Computed values

A C interstitial (C_{i}) in ZrNbAl6 (P4/mmm) was studied in r²SCAN, where its C binding energy (one added atom) equals -1.22 eV, its change in cell volume induced by one extra carbon atom equals 6.7 Å3 and its change in total magnetization of the cell upon insertion of one C atom equals 0.00 μB.
Within r²SCAN, Bi16TiSn15O56 (P-1) is found to have a mass per unit volume of 8.32 g cm⁻³, an energy above the lowest-energy combination of other phases of 16 meV per atom and an energy of cohesion of 4.50 eV/atom.